Task: estimate the HISS result for the S_Si defect in 4H-SiC (Si_k site, net magnetic moment 1 μB when the charge is +1 and 0 μB when it is 0) (remark: the same atoms are lower as another defect; such values missed their lab check).
Answer: vertical emission energy if radiative (electron capture at charge +1) 0.64 eV, vertical photoionization energy (electron release from charge 0) 1.61 eV, vertical emission energy if radiative (hole capture at charge 0) 2.07 eV and vertical photoionization energy (hole release from charge +1) 3.04 eV

Q: What does r²SCAN on r²SCAN+rVV10 geometries give for an O atom (in CHO2; bonded to C, and to Si of the surface) of reacted HCOOH (split into CHO2 (on Si) and H (on Si)) on adsorbate-free Si(100) with buckled Si-Si dimers in a p(2×2) arrangement (adsorbed at a surface density of 0.85 × 10¹⁴ per cm²) (remark: other products may be lower)?
A: The Bader charge of O (ground state) is -1.39 e, the Bader charge of O (with the core hole, counting its charge) is -0.81 e and the adsorbate's gain of Bader electrons with the core hole (which overstates the charge transfer) is 0.20.

Task: estimate the r²SCAN+rVV10 result for polar orthorhombic ZrO2 (space group 29) with cation-site Sr at 3.12% and compensating O vacancies on 1.56% of the O sublattice ((111) epitaxial film, -3% biaxial strain, alloy modeled by one Zr31SrO63 SQS).
Answer: volume per cation site 32.97 Å³, mean polar displacement of the anions from their fluorite sites 0.305 Å and mean in-plane stress (positive if tensile) -12.3 GPa

Task: estimate the B2GP-PLYP-D3(BJ)//ωB97X-D3(BJ) result for the gas-phase DI channel e⁻ + HfOBr → 2e⁻ + HfO⁺ + Br (remark: not checked against measurements).
Answer: thermochemical threshold energy at 0 K 11.42 eV

Q: What does ωB97M-V//r²SCAN+rVV10 give for the reaction O-SiMe3* + AlMe3 → O-AlMe2* + SiMe4 (inhibitor's displacement; following O-H* + SiMe3(NMe2) → O-SiMe3* + HNMe2; the grafted Si is bonded to one O of the surface) on α-cristobalite SiO2(101) with 4.9 single silanols per nm² (1.63 nm² cell) (remark: not checked against measurements)?
A: The adsorption energy before reaction (negative if bound) is -1.18 eV, the reaction energy (from the separated reactants to the separated products) is -0.90 eV, the reaction energy (from the separated reactants to the separated products, at the best site found) is -1.07 eV, the reaction energy (from the separated reactants to the adsorbed products, before desorption) is -1.35 eV and the desorption energy of the gaseous product is 0.45 eV.

Q: What does scalar-relativistic r²SCAN give for an isolated pair of neutral S and Hf atoms (lowest electronic state found, spin-unrestricted)?
A: The expectation value of S² (0.25 Å apart) is 0.00, the expectation value of S² (0.3 Å apart) is 0.00, the expectation value of S² (0.35 Å apart) is 0.00, the expectation value of S² (0.4 Å apart) is 0.00, the expectation value of S² (0.45 Å apart) is 2.00 and the expectation value of S² (0.5 Å apart) is 0.00.

Q: What does r²SCAN give for an In atom (bonded to 6 O; 2.81 Å from the defect) at interstitial H (charge +1; as a hydroxyl; nearest metals In at 2.6 Å, In at 2.7 Å, In at 2.8 Å, Ga at 3.0 Å and In at 3.2 Å) in amorphous indium gallium zinc oxide with an atomic ratio of In:Ga:Zn = 10:1:1 (remark: not checked against measurements; a learned potential made the glass; without the cell's charged background, about 0.2 eV higher per unit of positive charge; with the core hole its sign may differ)?
A: The initial-state In 1s binding-energy shift (relative to its element's mean in the defect-free film) is -0.41 eV and the initial-state In 1s binding-energy shift (relative to the same atom without the defect) is 0.32 eV.

Task: estimate the r²SCAN on r²SCAN+rVV10 geometries result for a surface O atom (bonded to 2 Al, and to Al of the adsorbate; accepting an H bond from O; 0.1 Å above the adsorbate-free surface's top heavy atom) beside the adsorbed product of the step O-H* + AlEt3 → O-AlEt2* + C2H6 on hydroxyl-covered (0001) face of alpha-Al2O3 bearing 15.3 bridged OH groups per square nanometre (adsorbed at a surface density of 0.73 × 10¹⁴ per cm²) (remark: the product may have lower forms).
Answer: Bader charge of O (ground state) -1.65 e and Bader charge of O (with the core hole, counting its charge) -0.94 e